Calculated properties

| crystal | symmetry | system | method | remark | substitution energy [eV] |
|---|---|---|---|---|---|
| Mg3Zr2 | R-3m | Hf substituting for Zr, 1 in 14 | DFT-PBEsol | - | 0.0 |
| PdNiIn4 | Fmmm | Zn-for-In substitution (ZnIn), substitution level 1/16 | SevenNet-l3i5 (machine-learned potential) | - | 0.1 |
| 15R-silicon carbide | - | Mg-for-Si substitution (MgSi) (site 4 of 5), substitution level 1/35 | DFT-HSE06 | doubtful: it includes the strain energy of another functional's geometry | 5.2 |
| Y8GaGe3Te4 | R-3m | As-for-Ge substitution (AsGe), substitution level 1/6 | DFT-r2SCAN | - | -1.9 |
| Zn3SSeTe | Pm | Sb substituting for Te (site 1 of 2), 1 in 4 | PBEsol+D3(BJ) | doubtful: it includes the strain energy of another functional's geometry | 1.5 |
| In3SeF7 | - | Br-for-F substitution (BrF) (site 1 of 3) in a sheet, substitution level 1/21 | DFT-PBEsol | - | 1.6 |
| LaAu2ZnGa | I-4m2 | Ag substituting for Au, 1 in 10 | DFT-r2SCAN | - | 0.9 |
| B20 PdAl | - | Nb-for-Al substitution (NbAl), substitution level 1/16 | DFT-r2SCAN | doubtful | 1.8 |
| ordered Mg0.5Hg0.5S | I-42d | Br-for-S substitution (BrS), substitution level 1/16 | N12 | doubtful: it includes the strain energy of another functional's geometry | 0.6 |
| AcCN2F | P21/m | B-for-C substitution (BC), substitution level 1/6 | DFT-HSE06 | - | 1.3 |
| La2BiO2 | I4/mmm | Na substituting for La, 1 in 10 | PET-MAD-S 1.6 (machine-learned potential) | - | 3.5 |
| MgSc4In3 | Pmma | Ta-for-Sc substitution (TaSc) (site 2 of 2), substitution level 1/16 | rMS-RPBEl | doubtful: it includes the strain energy of another functional's geometry | 1.9 |
| Ag2CdSiS2Se2 | C2 | Mg-for-Ag substitution (MgAg), substitution level 1/8 | MACE-MPA-0 (machine-learned potential) | - | -1.7 |
| Ga3Al4N7 | C2/m | Ge-for-Al substitution (GeAl) (site 2 of 2), substitution level 1/16 | DFT-PBEsol | doubtful: the cell isn't fully relaxed | 4.5 |
| Ag2ZnSnS4 | I-42m | Pt substituting for Ag, 1 in 8 | DFT-PBEsol | - | 1.1 |
| β-strontium cyanamide | - | As-for-N substitution (AsN), substitution level 1/16 | WC | doubtful: it includes the strain energy of another functional's geometry | 3.4 |